crystal & system & method & remark & log10 of the reactive sticking probability at 300 °C, assuming no blocking by the layer \\
\hline
reaction CH3OH* → CH3* + OH* on Ru(10-15) precovered with 2.2 tmm per nm² & 1.35 nm² cell, tmm: trimethylenemethane & harmonic transition-state theory on rev-vdW-DF2 & this method missed its lab check on clean surfaces' barriers; the layer has a lower arrangement that the search missed; counts from the reactant's rearranged layer; the search may have missed a lower arrangement of the layer & -8.6 \\
the reaction (CH3)2NNH2* → N(CH3)2* + NH2* on Mo(110) precovered with 10.7 NH per nm² & 1.12 nm² cell & harmonic transition-state theory on r²SCAN+rVV10//rev-vdW-DF2 & the same calculation in rev-vdW-DF2 missed its lab check on clean surfaces' barriers; any barrier to entering the layer is left out; may be too fast, as any rise to the separated fragments isn't counted; further bonds break past the saddle & -4.0 \\